Pd2GaSb(100) [#31] (7.4 Å thin film) was studied in DFT (PBEsol), where its ⟨d_NN⟩ equals 2.517 Å, its film thickness t from the outermost nuclear positions equals 6.114 Å and its minimum atomic pair distance r_min equals 2.464 Å.
Within DFT (PBEsol), FeB-type lanthanum monosilicide(010) [#62] (5.9 Å thin film) is found to have a ⟨d_NN⟩ of 2.753 Å, a film thickness t from the outermost nuclear positions of 4.059 Å and a minimum atomic pair distance r_min of 2.392 Å.
Within DFT (PBEsol), fcc copper(001) (10.7 Å thin film) is found to have a ⟨d_NN⟩ of 2.492 Å, a film thickness t from the outermost nuclear positions of 8.795 Å and a minimum atomic pair distance r_min of 2.480 Å.
Within DFT (PBEsol), ordered Hf0.5Ti0.5Si2(110) [#22] (8.4 Å thin film) is found to have a ⟨d_NN⟩ of 2.534 Å, a film thickness t from the outermost nuclear positions of 7.546 Å and a minimum atomic pair distance r_min of 2.468 Å.
TiTaGe2Si2(100) [#5] (6.4 Å thin film) was studied in DFT (PBEsol), where its ⟨d_NN⟩ equals 2.567 Å, its film thickness t from the outermost nuclear positions equals 4.699 Å and its minimum atomic pair distance r_min equals 2.500 Å.
Within DFT (PBEsol), a (001)-oriented slab of aluminum (approximately 10 Å thick, with Ni on the outermost Al sites) is found to have a ⟨d_NN⟩ of 2.468 Å, a thickness d from the bottommost to the topmost atom of 6.697 Å and a distance from a substituted site to the nearest host atom in the film of 2.375 Å.
The (10-10) surface of w-BN [P63mc] (6.6 Å film) was studied in DFT (PBEsol), where its ⟨d_NN⟩ equals 1.418 Å, its film thickness t from the outermost nuclear positions equals 7.984 Å and its minimum atomic pair distance r_min equals 1.418 Å.
lead(II) sulfide(10-10) [#186] (7.1 Å thin film) was studied in DFT (PBE), where its ⟨d_NN⟩ equals 2.767 Å, its film thickness t from the outermost nuclear positions equals 5.790 Å and its minimum atomic pair distance r_min equals 2.752 Å.